chalcopyrite CdSiP$_2$; r2SCAN+rVV10; rigidity modulus μ of the isotropic aggregate: 42.1 GPa; E$_{iso}$: 109 GPa; isotropic Poisson's ratio: 0.289; stiffness matrix element C11: 129 GPa; stiffness matrix element C12: 61.4 GPa; stiffness matrix element C13: 69.6 GPa